Computed values

Within r2SCAN, a regular Ga atom (as a self-trapping site) near the interface of amorphous SiO2 on amorphous InGaZnO4 (model 2) (layer: amorphous InGaZnO4, distance from interface 1: 4.2 Å, bonded atoms: 4 O) (remark: one site in one model; shallow levels aren't counted) is found to have a stable charge state across the a-InGaZnO4 band gap of 0.00 e.
oxygen vacancy near the a-HfO2/a-InGaZnO4 interface (within non-crystalline InGaZnO4, 1.0 Å from interface no. 1) was studied in r2SCAN (remark: one site in one model; shallow levels aren't counted; includes a wider rearrangement of the stack; a lower structure may be missing), where its stable charge state across the a-InGaZnO4 band gap equals 2 e.
Within r2SCAN, an O vacancy with added Cl near the interface of amorphous Al2O3 on amorphous InGaZnO4 (2.0 Å into the amorphous Al2O3 from interface 1) (remark: one site in one model; shallow levels aren't counted) is found to have a stable charge state across the a-InGaZnO4 band gap of 1 e.